DFT results

TiTa2N3 (space group I4/mmm, tetragonal), (001) surface, 19.5 Å film
functional: DFT-PBEsol
density of states within about 0.2 eV of the Fermi energy: 0.430 states/eV per atom

MnPS3, 2D form
functional: DFT-PBEsol
remark: not the ground state
nearest-neighbor distance averaged over all atoms: 2.143 Å
distance between the outermost atomic planes: 3.200 Å
average nearest-neighbor distance for sulfur atoms: 2.040 Å

Mg3ZnSn2Ge2N8 (space group P1, triclinic)
functional: PW91
remark: doubtful: it includes the strain energy of another functional's geometry
heat of formation: -0.37 eV atom⁻¹

W2GeSi3 (space group Amm2), (010) surface, 4.6 Å film
functional: PET-OMAD-S (machine-learned potential)
surface energy γ: 2.10 J/m^2

In3AsSb2 (space group P3m1, trigonal), (11-20) surface, 4.5 Å film
functional: DFT-PBEsol
electron affinity χ: 3.74 eV

CaCd2P2 (space group P-3m1, trigonal)
functional: DFT-PBEsol
cell parameter a: 4.252 Å
c-axis length: 6.931 Å
experiment: a = 4.277, c = 7.031 Å (CaAl2Si2 type, X-ray diffraction)

ordered Si0.5Ge0.5 (space group I-4m2, tetragonal), phosphorus atom occupying a silicon lattice site (next to 2 Ge and 2 Si), 1 in 15
functional: DFT (LDA)
substitution energy E_sub: 0.35 eV

BaMn2P2 (space group I4/mmm, tetragonal), (101) surface, 3.6 Å film
functional: DFT-PBEsol
density of states within about 0.2 eV of the Fermi energy: 0.902 states/eV per atom
near-EF spin polarization: -57.98 %
largest atomic spin magnetic moment: 2.737 Bohr magnetons